Computed values

## 4H-SiC in P63mc, As on Si's site next to vanadium (V, which isn't a vacancy) on Si's site, 4H polytype, charge 0, spin 1, on the hexagonal site of Si and the quasi-cubic site of Si, about Cs symmetry, nucleus: V with 4 C at 2.01 to 2.07 Å, part of the defect and with the most spin
DD-PBE0 on HSE06 geometries results
remark: not checked against measurements
vanadium-51 quadrupolar coupling C_Q: -0.56 MHz

## monoclinic ZrO₂ in No. 14, substitutional vanadium impurity at the Zr site, charge 0, spin 1/2, about C1 symmetry, nucleus: V with 6 O at 1.76 to 2.35 Å, part of the defect and with the most spin
r²SCAN on HSE06 geometries results
remark: not checked against measurements
vanadium-51 quadrupolar coupling C_Q: -9.02 MHz

## anatase TiO2 in I41/amd, vanadium (V, which isn't a vacancy) on Ti's site, charge 0, spin 1/2, about Cs symmetry, nucleus: V with 6 O at 1.77 to 2.08 Å, part of the defect and with the most spin
r²SCAN on HSE06 geometries results
remark: not checked against measurements
vanadium-51 quadrupolar coupling C_Q: -5.18 MHz

## BN in No. 216, substitutional vanadium impurity at the B site, charge 0, spin 1, about Td symmetry, nucleus: V with 4 N at 1.83 Å, part of the defect and with the most spin
DD-PBE0 on HSE06 geometries results
remark: not checked against measurements
vanadium-51 quadrupolar coupling C_Q: 0.00 MHz